When Pt7Ni [Fm-3m] is calculated with HSE06 (remark: doubtful), the lowest zone-center optical phonon frequency (negative if imaginary) is 77.20 cm⁻¹. We ran r²SCAN on ordered Zn0.75Hg0.25Se [Fmm2] (Amm2-ordered) and found that its E_f is -0.69 eV atom⁻¹. When IrAl2 [Fm-3m] (uniaxially strained by +1% along [111]) is calculated with r²SCAN-L, the atomic volume is 16.8 Å3/atom. We ran MACE-MPA-0 (machine-learned potential) on Al2CoCu2 [I4/mmm] and found that its atomic volume is 12.2 Å3/atom.